Computed values

indium gallium zinc oxide, primary O recoil, layered, Ga/Zn-ordered, axes b < a < c, PKA bonded to 2 Ga and 2 Zn, 182-atom supercell, 0 K, recoil along [-0.03 -1 -0.16], 44° from the closest bond direction, impact parameter 0.7 Å to the Ga atom 3.9 Å ahead, single trajectory, recoil energy 17.2 eV / PBEsol on r²SCAN geometries (remark: not checked against measurements) / E_stored (relaxed defect configuration) 5.49 eV
Si0.5Ge0.5(100)-(2×1), with one Cl on each dimer atom, C atom (bonded to 2 C and N) of intact adsorbed aniline, coverage 0.82 per nm² / r²SCAN+rVV10 (remark: one random arrangement of the alloy) / r(C-C) 1.39 Å / C–N bond length 1.46 Å / z − z(top heavy atom of the adsorbate-free surface) 1.1 Å
adsorbate-free wurtzite-structure ZnO(10-10), ordered monolayer of the thiol C11H25NS (R-SH → RS* + H*, R = 11-aminoundecyl, H* on a surface anion), packing density 2.98 molecules/nm², 1 per supercell / optB88-vdW on rev-vdW-DF2 geometries (remark: not checked against measurements) / ΔE_rxn per molecule (vs uncoated surface + gas, negative if favourable) -3.28 eV
HfZrO4 (Pc), Y on Hf's site next to interstitial H, polar orthorhombic phase, Hf and Zr in alternate (001) planes, charge -2 / r2SCAN / Bader charge of one O atom 1.9 Å from the defect center -1.35 e / Bader charge of one O atom 2.0 Å from the defect center -1.33 e / Bader charge of one O atom 2.3 Å from the defect center -1.34 e / Bader charge of one O atom 2.5 Å from the defect center -1.32 e / Bader charge of one Zr atom 2.6 Å from the defect center 2.59 e / Bader charge of one Hf atom 2.7 Å from the defect center 2.60 e
the reaction CF4* → CF3* + F* on Pt(111) / r²SCAN+rVV10//rev-vdW-DF2 (remark: the same calculation in rev-vdW-DF2 missed its lab check; may include the slab's own magnetism; the program warned about an electronic state) / reaction barrier measured from the adsorbed reactant 2.42 eV / transition-state energy referenced to the vapour-phase reactant 2.16 eV
free-standing HfO2 slab (parent phase: polar orthorhombic Pca21, orientation: (111), cation layers: 6), bulk P ∥ c, 1×2 cell, 2 × [OH⁻(ads) on the +P face, H⁺(ads) on the −P face] + 2 Al_Hf + 1 V_O per 90 Å² cell, central layers doped / r²SCAN+rVV10 (remark: not checked against measurements) / average change in bond vectors upon doping, cation layer 1 counted from the polarization-positive face 0.04 Å / average change in bond vectors upon doping, cation layer 2 counted from the polarization-positive face 0.13 Å / average change in bond vectors upon doping, cation layer 3 counted from the polarization-positive face 0.28 Å / average change in bond vectors upon doping, cation layer 4 counted from the polarization-positive face 0.07 Å / average change in bond vectors upon doping, cation layer 5 counted from the polarization-positive face 0.02 Å / average change in bond vectors upon doping, cation layer 6 counted from the polarization-positive face 0.01 Å
CH3CH2O adsorbed on CH2CHCHCH2-precovered Mo(110) with 1.8 CH2CHCHCH2 per nm², slab cell with a surface area of 1.12 nm² / rev-vdW-DF2 (remark: this method missed its lab check on clean surfaces; the layer has a lower arrangement that the search missed) / formation energy w.r.t. CH4(g) + H2O(g) + H2(g) -0.06 eV / weakening of adsorption relative to the clean surface (positive if weaker) 0.10 eV
baddeleyite-type hafnium dioxide, (C_O–Y_Hf) defect complex, charge 0, spin 1/2, on the O site with 3 Hf at a mean 2.08 Å, about C1 symmetry, nucleus: O with 3 Hf at 2.04 to 2.13 Å, 2.71 Å from the atom with the most spin / r²SCAN on HSE06 geometries (remark: the sign means little, as η is near 1) / ¹⁷O quadrupole coupling constant -0.61 MHz